r2SCAN predicts that hexagonal Ge3N4 (space group P6_3/m, hexagonal) (β-Si3N4-type structure, in shear on (0001) along [-12-10], other stresses relaxed) (remark: this method missed its lab check) has a ratio of the ideal strength to the shear modulus of 0.220.